Simulation summary

Compound	Symmetry	Case	Theory	Result
ordered Al₀.₅In₀.₅Zr₂C	#187	lattice fixed to that of MgZr₄InC₂	PBEsol	DOS within ~0.2 eV of EF 0.307 states/eV per atom
NbTiC2	Pmmn	on the lattice of ZrTiC2	SG4	DOS within ~0.2 eV of EF 0.340 states/eV per atom
copper selenophosphate (Cu₃PSe₄)	#215	+1% biaxial strain parallel to (001), zero out-of-plane strain	r2SCAN	DOS within ~0.2 eV of EF 0.347 states/eV per atom; energy relative to the unstrained structure 2.019 meV per atom; average in-plane normal stress (+ tensile, − compressive) 1.480 GPa
ordered InP₀.₂₅Sb₀.₇₅	#160	-	HSE12s	DOS within ~0.2 eV of EF 0.028 states/eV per atom